Relaxed structures from a DFT study of a free-standing 0.52 nm thick (0001) film of Pd2Al3 (P-3m1); 5 atomic layers, both faces Al-terminated and cut 1.02 Å above the next Pd layer

They can include metastable forms, forms that only their symmetry keeps from distorting, and reference structures, such as a clean host or a free molecule. Many lattices were held, and may come from another functional.

A film (3 Al and 2 Pd atoms), relaxed in PBEsol:
5
Lattice="4.2184 0 0 2.1092 3.6533 0 0 0 18.7" pbc="T T F"
Al 2.109 1.218 7.679
Pd 4.218 2.436 8.458
Al 0 0 9.35
Pd 2.109 1.218 10.242
Al 4.218 2.436 11.021

A film (3 Al and 2 Pd atoms), relaxed in r2SCAN:
5
Lattice="4.2184 0 0 2.1092 3.6533 0 0 0 18.7" pbc="T T F"
Al 2.109 1.218 7.667
Pd 4.218 2.436 8.45
Al 0 0 9.35
Pd 2.109 1.218 10.25
Al 4.218 2.436 11.033
